Simulation summary

Task: estimate the DFT (PBEsol) result for La4RhLi3 in Pmm2.
Answer: formation energy 0.0 eV/atom

Q: What does DFT (PBEsol) give for Ga3B3As4Bi2 in P3m1?
A: The formation energy is 0.2 eV/atom.

Task: estimate the MACE-MPA-0 (machine-learned potential) result for Ni2Cr2C in R-3m, #166.
Answer: formation energy 0.0 eV/atom

Task: estimate the RPA@r2SCAN result for IrMo in R-3m, #166.
Answer: formation energy -0.1 eV/atom

Task: estimate the HSE06 hybrid DFT result for ZnGeO3 in Amm2, #38.
Answer: formation energy -1.7 eV/atom

Q: What does PET-OMat-S (machine-learned potential) give for In2AlB2N5 in R3m?
A: The formation energy is -0.2 eV/atom.

Q: What does r2SCAN meta-GGA give for RhIr3LaCa in R-3m, #166?
A: The formation energy is -0.7 eV/atom.

Task: estimate the DFT (PBEsol) result for Ca4Cu8PbGeAs6 in I-42m.
Answer: formation energy -0.5 eV/atom

Q: What does BEEF-vdW give for PdNiPt5Si2 in I-4m2, #119?
A: The formation energy is -0.3 eV/atom.

Q: What does mBEEF give for Ti3Ca4O10 in I4/mmm, #139?
A: The formation energy is -3.4 eV/atom.
Experimentally, Ti3Ca4O10 (Pbca) has a formation enthalpy of -5664.7 kJ/mol (298 K).

Task: estimate the mBEEF result for PdCu5V2 in P-4m2, #115.
Answer: formation energy 0.1 eV/atom

Q: What does SevenNet-l3i5 (machine-learned potential) give for InBiO3 in Pnma, #62?
A: The formation energy is -1.4 eV/atom.

Q: What does r2SCAN+D3(BJ) give for InScTe3 in Cmc21, #36?
A: The formation energy is -0.9 eV/atom.

Q: What does PET-OMat-S (machine-learned potential) give for Rh3Te4 in C2/m, #12?
A: The formation energy is -0.4 eV/atom.

Task: estimate the SevenNet-l3i5 (machine-learned potential) result for Zn4Ir3 in R-3m, #166.
Answer: formation energy -0.1 eV/atom

Q: What does RPA@r2SCAN give for WV3Ta4 in P4/mmm, #123?
A: The formation energy is 0.0 eV/atom.